Calculated properties

| formula | symmetry | case | functional | remark | result |
|---|---|---|---|---|---|
| a-InGaZnO4 at a low density of 5.24 g/cm³ | - | O atom (of a hydroxyl; neighbours Ga at 1.85 Å (which has 4 O), In at 2.18 Å (5 O); H at 0.992 Å; 0.99 Å from the defect) at interstitial H (charge -1; as a hydroxyl; nearest metals Ga at 2.5 Å, In at 2.6 Å, Zn at 2.8 Å, In at 3.0 Å and In at 3.1 Å) | LAK ΔSCF on r²SCAN geometries | a learned potential made the glass; metals trap two of the electrons, and in HSE06 such forms are almost never as stable as charge +1; without the cell's charged background, about 0.2 eV higher per unit of positive charge | ΔBE(O 1s) relative to the O mean in the defect-free film 0.95 eV |
| a-HfO2/1L-WSe2 heterostructure | - | O atom (bonded to 3 Hf at 2.06 to 2.14 Å; 6.4 Å into the amorphous HfO2 from the interface) in a stack | PBEsol ΔSCF on HSE06+D3(BJ) geometries | atoms' shifts narrowly missed their lab check; one small model of the interface | O 1s core-level shift with respect to the mean binding energy in the a-HfO2 interior 0.31 eV; initial-state contribution to the O 1s core-level shift relative to the mean line inside the amorphous HfO2 0.30 eV; final-state (relaxation) component of the O 1s chemical shift referenced to the mean peak position inside the amorphous HfO2 0.01 eV |
| dehydrated amorphous SiO2 with strained, exposed Si sites and 1.4 free OH/nm² | - | O atom (bonded to C and Hf, and to Si of the surface) of intact adsorbed Hf(MeCp)2Me(OMe), coverage 0.69 × 10¹⁴ cm⁻² | r²SCAN ΔSCF on r²SCAN+rVV10 geometries | not checked against measurements; one small patch, and a learned potential made the glass; the surface is metastable, as it has a lower form | core-level O 1s binding-energy shift (relative to O bonded to C and Hf in gaseous Hf(MeCp)2Me(OMe)) 1.92 eV; initial-state part of the O 1s shift (relative to O bonded to C and Hf in gaseous Hf(MeCp)2Me(OMe)) 2.26 eV; final-state (screening) part of the O 1s shift (relative to O bonded to C and Hf in gaseous Hf(MeCp)2Me(OMe)) -0.34 eV |
| hydroxylated monoclinic HfO2(-111) surface (2.3 terminal OH/nm², 2.3 bridging OH/nm²) | - | O atom (in F4HMoO; bonded to H and Mo, and to Hf of the surface) of the adsorbed product of the step O-MoF5* + H2O → O-MoF4(OH)* + HF (earlier: MoF6 binds at O-H and loses F as HF), coverage 0.76 × 10¹⁴ cm⁻² | PBEsol ΔSCF on r²SCAN+rVV10 geometries | not checked against measurements; the product may have lower forms | O 1s BE shift from O with 2 bonded H neighbors in H2O vapor -2.26 eV |
| non-crystalline Ga-Zn oxide of metal composition Ga:Zn = 1:5 | - | O atom (of a hydroxyl; neighbours Ga at 1.91 Å (which has 4 O), Zn at 2.02 Å (4 O), Zn at 2.21 Å (4 O); H at 1.015 Å; 1.01 Å from the defect) at interstitial H (charge -1; as a hydroxyl; nearest metals Zn at 2.2 Å, Ga at 2.3 Å, Zn at 2.5 Å, Zn at 2.6 Å and Zn at 2.7 Å) | r²SCAN ΔSCF | a learned potential made the glass; metals trap two of the electrons, and in HSE06 such forms are almost never as stable as charge +1; includes a lasting rearrangement of the glass; without the cell's charged background, about 0.2 eV higher per unit of positive charge | ΔBE(O 1s) relative to the O mean in the defect-free film 1.15 eV |
| clean (10-10)-oriented AlN surface | - | O atom (in OH; bonded to H, and to Al of the surface) of reacted H2O (split into OH (on Al) and H (on N)), coverage 1.08 × 10¹⁴ cm⁻² | r²SCAN ΔSCF on r²SCAN+rVV10 geometries | not checked against measurements; other products may be lower | O 1s BE shift from O with 2 bonded H neighbors in H2O vapor -4.28 eV; O 1s CLS in the initial-state approximation, relative to O bonded to 2 H in an isolated H2O molecule -1.60 eV; screening contribution to the O 1s binding energy shift with respect to O bound to 2 H atoms in gaseous H2O -2.68 eV |
| bare CoSi2(111), ending in a Si-Co-Si trilayer | - | O atom (bonded to 2 Si of the surface; one of 2 alike) of reacted O2 (split into 2 × O (on Si)), coverage 0.91 per nm² | PBEsol ΔSCF on r²SCAN+rVV10 geometries | not checked against measurements; other products may be lower | O 1s binding energy shift relative to O bonded to 2 H in gas-phase H2O, with the work function of the adsorbate-free surface added -4.30 eV |
| Si0.5Ge0.5(100)-(2×1), with one H on each dimer atom | - | O atom (in C5H9O2; bonded to C, and to Si of the surface; accepting an H bond from O) of reacted acetylacetone (enol) (turned into C5H9O2 (with H from the slab, on Si)), coverage 0.82 per nm² | r²SCAN ΔSCF on r²SCAN+rVV10 geometries | not checked against measurements; one random arrangement of the alloy; other products may be lower | O 1s binding energy shift relative to O bonded to C in gas-phase acetylacetone -0.89 eV; initial-state part of the O 1s shift (relative to O bonded to C in gaseous Hacac) 0.92 eV; final-state (screening) part of the O 1s shift (relative to O bonded to C in gaseous Hacac) -1.81 eV |
| amorphous In-Ga-Zn oxide (In:Ga:Zn = 1:3:2) | - | O atom (neighbours Ga at 1.81 Å (which has 4 O), Zn at 1.96 Å (4 O), In at 2.11 Å (5 O)), defect-free, quenched sample 2 | HSE06 ΔSCF on r²SCAN geometries | not checked against measurements; a learned potential made the glass | ΔBE(O 1s) relative to the O mean in the defect-free film -0.85 eV |
| clean Ru(0001) | - | O atom (in C9H10O3Ru; bonded to C) of reacted tricarbonyl(2,3-dimethylbutadiene)ruthenium (split into C8H10O2Ru (on Ru) and CO (on Ru)), coverage 0.99 × 10¹⁴ cm⁻² | PBEsol ΔSCF on r²SCAN+rVV10 geometries | not checked against measurements; other products may be lower; a charge-transfer final state, so the main line may lie higher | O 1s XPS chemical shift with respect to O bound to C in gas-phase Ru(DMBD)(CO)3, aligned to the vacuum level by adding the adsorbate-free surface's work function -1.63 eV |
| nitrogen-containing SiO2 on the ±(0001) surfaces of 4H-SiC | - | O atom (bonded to 2 Si at 1.62 to 1.63 Å with an angle of 150°; 4.6 Å into the amorphous SiO2 from the interface at the Si face (0001) of 4H-SiC) in a stack | PBEsol ΔSCF on HSE06 geometries | atoms' shifts narrowly missed their lab check; one small model of the interface | O 1s core-level shift with respect to the mean binding energy in the a-SiO2 interior 0.16 eV; initial-state contribution to the O 1s core-level shift relative to the mean line inside the amorphous SiO2 0.23 eV; final-state (relaxation) component of the O 1s chemical shift referenced to the mean peak position inside the amorphous SiO2 -0.07 eV |
| SiO2 on relaxed Si0.25Ge0.75(001) | - | O atom (bonded to 2 Si at 1.62 Å with an angle of 158°; 5.4 Å into the amorphous SiO2 from the interface) in a stack | r²SCAN ΔSCF on HSE06 geometries | atoms' shifts narrowly missed their lab check; one small model of the interface; the alloy is an ordered stand-in | O 1s core-level shift with respect to the mean binding energy in the a-SiO2 interior 0.17 eV |
| monoclinic HfO2(001) film on an amorphous SiO2 substrate | - | O atom (bonded to 1 H at 0.96 Å and 2 Hf at 2.05 to 2.25 Å; bonded to the added H; 0.3 Å into the monoclinic HfO2 from the interface) at an O vacancy with added 2 H (charge +2; 0.1 Å into the monoclinic HfO2 from the interface) in a stack | PBEsol ΔSCF on HSE06 geometries | atoms' shifts narrowly missed their lab check; one small model of the interface | O 1s CLS vs. the average BE in the defect-free m-HfO2 interior 2.19 eV; initial-state term of ΔE_B(O 1s) relative to the mean E_B inside defect-free monoclinic HfO2 1.29 eV; core-hole screening contribution to the O 1s binding energy shift, referenced to the average over interior sites of defect-free m-HfO2 0.90 eV |
| beta-Ga2O3 | C2/m, #12 | antimony at the gallium position, charge +2, on the Ga site with 6 O at 1.94 to 2.07 Å, atom: O with 3 Ga at 1.93 to 2.19 Å and 1 Sb at 2.02 Å, 2.0 Å from the defect | r²SCAN ΔSCF | such values missed their lab check | O 1s core-level shift relative to the same site in the perfect crystal 1.39 eV; O 1s BE shift referenced to the mean over O sites in the pristine host 1.49 eV; initial-state O 1s binding-energy shift with respect to the corresponding site in the pristine crystal 1.49 eV; screening contribution to the O 1s binding-energy shift with respect to the corresponding site in the pristine crystal -0.10 eV |
| Hf0.5Zr0.5O2/SiO2 gate stack on Si(001) | - | O atom (bonded to 1 Si at 1.60 Å and 2 Hf at 2.21 to 2.35 Å; 0.2 Å into the amorphous Hf0.5Zr0.5O2 from the SiO2/Hf0.5Zr0.5O2 interface nearest the channel's upper face) in a stack | HSE06 ΔSCF | atoms' shifts narrowly missed their lab check; one small model of the interface; includes this model's interface dipole | O 1s core-level shift relative to the mean binding energy inside the amorphous SiO2 on the channel's top face -0.88 eV |
| clean Mo(110) | - | O atom (in C5H13O2Si; bonded to C and Si, and to 2 Mo of the surface) of reacted Si(nPr)(OMe)3 (split into C5H13O2Si (on Mo) and CH3O (on Mo)), coverage 0.65 × 10¹⁴ cm⁻² | RPBE ΔSCF on r²SCAN+rVV10 geometries | not checked against measurements; other products may be lower | core-level O 1s binding-energy shift (relative to O bonded to C and Si in gaseous Si(nPr)(OMe)3, after adding the adsorbate-free surface's work function) -0.41 eV |